DFT results

ScHf3 in P6_3/mmc by DFT (r2SCAN) => calculated band gap E_g 0.00 eV
Ag2PdAlF6 in P-1 by DFT (r2SCAN) => linear pressure coefficient of E_g 7.6 meV/GPa, calculated dE_g/d ln V -0.52 eV, calculated rate of change of the minimum vertical gap with the natural logarithm of volume -0.84 eV, log-log slope of magnetic moment versus volume 0.05, bulk modulus (K) 68.3 GPa
Nb3Mo3AlSn in R3 by DFT (r2SCAN) => absorption cross section per unit volume of a small sphere in water from 400 to 700 nm 9.6 μm²/μm³, absorption cross section per unit volume of a small sphere in water from 700 to 1350 nm 3.7 μm²/μm³
Zr3Pt3Zn2Al in Amm2 by DFT (r2SCAN) => intraband plasma frequency 3.53 eV, Fermi velocity v_F (rms) 4.00 ×10⁵ m/s, ρ·λ 17.4 ×10⁻¹⁶ Ω m², lowest plasma frequency ω_p 2.07 eV, maximum plasma frequency 5.22 eV, ρλ along the most favorable axis 8.97 ×10⁻¹⁶ Ω m²